First-principles data

With hybrid DFT (HSE06), we obtain for tetragonal Ca4SbTe2Cl (I4/mmm, #139) a crystal density of 3.787 g/cm^3, a mean nearest-neighbour (NN) spacing of 3.110 angstrom, a lattice parameter a of 6.269 angstrom, a unit-cell parameter c of 12.78 angstrom and a ⟨d_NN⟩ (Ca site, 6-fold coordination) of 3.155 angstrom.

Calculations on cubic NbRu2 (Fd-3m, #227) with DFT (r2SCAN) yield a crystal density of 10.61 g/cm^3, a mean nearest-neighbour (NN) spacing of 2.683 angstrom, a lattice parameter a of 7.176 angstrom and a ⟨d_NN⟩ (Ru site, 6-fold coordination) of 2.537 angstrom.

With hybrid DFT (HSE06), we obtain for rhombohedral SnCd2Zn2Te5 (R3m, #160) a crystal density of 5.353 g/cm^3, a mean nearest-neighbour (NN) spacing of 2.764 angstrom, a lattice parameter a of 4.499 angstrom, a unit-cell parameter c of 59.05 angstrom and a ⟨d_NN⟩ (Sn site, 4-fold coordination) of 3.116 angstrom.

With DFT (r2SCAN), we obtain for trigonal TiMoHfC3 (P3m1, #156) a crystal density of 7.249 g/cm^3, a mean nearest-neighbour (NN) spacing of 2.056 angstrom, a lattice parameter a of 3.484 angstrom and a ⟨d_NN⟩ (Hf site, 4-fold coordination) of 2.160 angstrom.